At the PBEsol+DMFT level, hexagonal tin iron germanide (SnFe₃Ge₂) (space group P6/mmm) (-0.5% uniaxial strain along [11-20]) shows a long-time d-shell moment in the paramagnet (maximum over sites) of 1.233 μ_B, a largest instantaneous d-electron local moment of 2.029 μ_B and a ratio of the quasiparticle effective mass to the band mass of 2.927.
At the PBEsol+DMFT level, Ta5VCN5 (space group P3m1) shows a long-time d-shell moment in the paramagnet (maximum over sites) of 0.000 μ_B, a largest instantaneous d-electron local moment of 1.689 μ_B and a ratio of the quasiparticle effective mass to the band mass of 1.021.
At the PBEsol+DMFT level, hexagonal Ti-W-Al compound TiWAl (space group P6₃/mmc) shows a long-time d-shell moment in the paramagnet (maximum over sites) of 0.093 μ_B, a largest instantaneous d-electron local moment of 1.629 μ_B and a ratio of the quasiparticle effective mass to the band mass of 1.082.
At the PBEsol+DMFT level, hexagonal V₂NAs (space group P6₃/mmc) shows a long-time d-shell moment in the paramagnet (maximum over sites) of 0.321 μ_B, a largest instantaneous d-electron local moment of 1.847 μ_B and a ratio of the quasiparticle effective mass to the band mass of 1.383.
At the PBEsol+DMFT level, trigonal SrPbCu₂O₂Se₂ (space group P3m1) (on the lattice of SrPbCu2O2S2) shows a long-time d-shell moment in the paramagnet (maximum over sites) of 0.051 μ_B, a largest instantaneous d-electron local moment of 0.603 μ_B and a ratio of the quasiparticle effective mass to the band mass of 1.042.
According to PBEsol+DMFT, monoclinic SnGeMnTe₄ (space group Cm) has a long-time d-shell moment in the paramagnet (maximum over sites) of 3.926 μ_B and a largest instantaneous d-electron local moment of 4.024 μ_B.
At the PBEsol+DMFT level, Zn3CoN (space group P4/mmm) (+1% uniaxial strain along [001]) shows a long-time d-shell moment in the paramagnet (maximum over sites) of 0.440 μ_B, a largest instantaneous d-electron local moment of 1.453 μ_B and a ratio of the quasiparticle effective mass to the band mass of 1.659.
According to PBEsol+DMFT, cubic Mg-Ni-Pt-Zn compound MgNiPtZn (space group F-43m) (on the lattice of MgIrPtZn) has a long-time d-shell moment in the paramagnet (maximum over sites) of 0.118 μ_B, a largest instantaneous d-electron local moment of 0.899 μ_B and a ratio of the quasiparticle effective mass to the band mass of 1.308.
According to PBEsol+DMFT, monoclinic Au-Ag-Ni-In compound Au₂AgNiIn₂ (space group C2) (+2% biaxial strain in the (010) plane) has a long-time d-shell moment in the paramagnet (maximum over sites) of 0.140 μ_B, a largest instantaneous d-electron local moment of 0.987 μ_B and a ratio of the quasiparticle effective mass to the band mass of 1.336.
According to PBEsol+DMFT, cubic Ti-Pd-Zn compound TiPdZn₂ (space group F-43m) has a long-time d-shell moment in the paramagnet (maximum over sites) of 0.208 μ_B, a largest instantaneous d-electron local moment of 1.756 μ_B and a ratio of the quasiparticle effective mass to the band mass of 1.201.
At the PBEsol+DMFT level, monoclinic Fe-Ga compound Fe₅Ga (space group C2/m) shows a long-time d-shell moment in the paramagnet (maximum over sites) of 1.973 μ_B and a largest instantaneous d-electron local moment of 2.430 μ_B.
At the PBEsol+DMFT level, monoclinic ordered Ta₀.₂₅Nb₀.₇₅As (space group C2) shows a long-time d-shell moment in the paramagnet (maximum over sites) of 0.046 μ_B, a largest instantaneous d-electron local moment of 1.729 μ_B and a ratio of the quasiparticle effective mass to the band mass of 1.072.